A neutral In vacancy (3-fold site) in La3Rh2In3 (space group P-1) (32-atom cell, from the pure elements) was studied in vdW-DF2 (remark: doubtful: it includes the strain energy of another functional's geometry), where its formation energy equals 0.78 eV.

Within r²SCAN+rVV10, the (100) surface of LaYO2Te (space group I4mm) (6.0 Å film) is found to have a surface energy of 1.45 J/m2.

Within PBEsol, a (010) surface slab of Sr₂FeTaO₆ (about 11 Å thick, with Se for the outermost O) is found to have a density of states within about 0.2 eV of the Fermi level of 0.279 states/eV per atom, a spin polarisation near the Fermi level of -78.85 % and a largest spin moment on one atom of 3.655 μB.

The point defect Ni_Ta (site 2 of 2) in 6R-tantalum disulphide (space group R3m) (1 in 8) was studied in rev-vdW-DF2, where its density of states within about 0.4 eV of the Fermi level equals 0.419 states/eV per atom.

Within PBEsol, a (101̄0) surface slab of Ni₂Zn₂Ge (about 14 Å thick (on the ordered crystal's own axes), with Pt for the outermost Ni) is found to have a mean distance to the nearest neighbour of 2.392 Å, a height between the outermost atoms of 12.64 Å and a distance from a replaced site to the nearest atom of the rest of the film of 2.376 Å.

Within HSE06, a neutral Ca vacancy (next to 3 Al and 4 Si) in Ca4Al3Si (space group Pmm2) (32-atom cell) is found to have a density of states within about 0.4 eV of the Fermi level of 0.466 states/eV per atom.

The point defect Nb_Mo (site 1 of 3) in TaW₃Mo₃N₇ (space group Cm) (1 in 9) was studied in r2SCAN, where its substitution energy equals -1.96 eV.

Within r2SCAN, the neutral point defect C_N in NbMo₃C₂N₂ (space group P6̄m2) (32-atom cell) is found to have a density of states within about 0.4 eV of the Fermi level of 0.264 states/eV per atom.

The neutral point defect Y_Rh (site 1 of 3) in Y₆RuRh₅ (space group Cmmm) (36-atom cell) was studied in optB88-vdW, where its density of states within about 0.4 eV of the Fermi level equals 0.500 states/eV per atom.

Within r²SCAN+rVV10, the neutral point defect W_Mo (site 1 of 2) in WMo₃Se₆Te₂ (space group P6̄m2) (36-atom cell, from the pure elements) is found to have a formation energy of 0.41 eV.

Within r2SCAN, a (100) surface slab of MgScHf (about 8 Å thick, with Zn for the outermost Mg) is found to have a work function of 3.49 eV.

TaRu3 (space group P63/mmc) was studied in HSEsol, where its density of states within about 0.4 eV of the Fermi level equals 0.782 states/eV per atom.

Pt₈ZrSn₇ (space group P6̄m2) (far pair) was studied in BEEF-vdW, where its density of states within about 0.4 eV of the Fermi level equals 0.437 states/eV per atom.

The point defect Zr_Mo (site 1 of 2) in β-magnesium molybdate (space group C2/m) (1 in 4) was studied in PBEsol+SOC, where its net spin moment of the cell equals 2 μB, its largest spin moment on one atom equals 0.601 μB and its largest orbital moment on one atom, in size equals 0.007 μB.

Within MACE-MPA-0 (machine-learned potential), Pd₆SiSb₂ (space group P6̄2m) (remark: without LO-TO splitting) is found to have a highest zone-center phonon frequency of 310 cm-1.

Within r2SCAN, an YSc₅P₆(010) slab (space group C2/m) (5.6 Å film) is found to have a mean distance to the nearest neighbour of 2.643 Å, a distance between the film's outermost nuclei of 4.052 Å and a shortest distance between two atoms of 2.581 Å.

The (010) surface of BeCdHgTe3 (space group Cm) (8.7 Å film) was studied in PBEsol, where its ionization energy equals 5.15 eV.

A neutral Sr vacancy (site 2 of 3) in Ba2Sr8Mg (space group P4/mmm) (33-atom cell, from the pure elements) was studied in HSE06 (remark: doubtful: it includes the strain energy of another functional's geometry), where its formation energy equals 0.96 eV.

In₆NPAs₄ (space group C2) was studied in Hartree-Fock, where its calculated widest gap near the Fermi level equals 5.802 eV and its calculated gap between filled and empty levels equals 5.802 eV.

The point defect Cr_Mg in magnesium carbodiimide (MgCN₂) (space group R3̄m) (1 in 16) was studied in r2SCAN, where its net spin moment of the cell equals 4.001 μB and its largest spin moment on one atom equals 3.654 μB.

Co₁₂NiPd₃ (space group P6̄m2) was studied in optPBE-vdW, where its density of states within about 0.4 eV of the Fermi level equals 1.016 states/eV per atom, its spin polarisation near the Fermi level equals -57.54 % and its largest spin moment on one atom equals 1.658 μB.

Within TASK, a Sc₂Mo₂C₃(001) slab (space group C2/m) (10.3 Å film) is found to have a work function of 3.52 eV.

Within r2SCAN, V₂Sn₃Te₁₀ (space group C2/m) is found to have a net magnetic moment of 0.22 μB/atom.

Within LDA, a freestanding sheet of MnCoS₂ (space group P4̄m2) (1 layer) is found to have a density of states within about 0.2 eV of the Fermi level of 0.675 states/eV per atom.

The neutral point defect Va_Al (site 2 of 4) in Al₃P₂As (space group P4̄m2) (48-atom cell) was studied in HSE06 (remark: doubtful: the cell, or its vacuum, may be too small for this result), where its calculated widest gap near the Fermi level equals 1.440 eV.

Within HSE06, Sr2CaPt8Pd (space group C2/m) is found to have a density of states within about 0.4 eV of the Fermi level of 0.486 states/eV per atom.

Within PBEsol, MgPt5Ag2 (space group I4/mmm) (remark: without LO-TO splitting) is found to have a highest zone-center phonon frequency of 298 cm-1.

Within HSE06, Fr₃CsH₄O₄ (space group P1) is found to have a formation energy of -1.24 eV/atom.

A (001) surface slab of Mg₃PdIn (about 9 Å thick (on the ordered crystal's own axes), with Al for the outermost In) was studied in r2SCAN, where its work function equals 3.81 eV.

Pt6Ga8Ge (space group R-3) was studied in r2SCAN, where its density of states within about 0.4 eV of the Fermi level equals 0.196 states/eV per atom.

The neutral point defect C_Ga in YFe₂Ga₂C (space group P4/mmm) (24-atom cell) was studied in r2SCAN, where its mean outward shift of the defect site's first shell of neighbours equals -0.111 Å and its largest shift of a host atom equals 0.132 Å.

Within r²SCAN+D3(BJ), the neutral point defect Va_Se (site 1 of 4) in RbTi₅Se₈ (space group C2/m) (28-atom cell) is found to have a density of states within about 0.4 eV of the Fermi level of 0.733 states/eV per atom.